SnSi₂O₆ (C222, No. 21), C222 order with 33% unlike pairs by HSE06 (remark: doubtful: it includes the strain energy of another functional's geometry) → relative energy taking the C222 atomic ordering with 67% unlike-species pairs as zero 26.15 meV per atom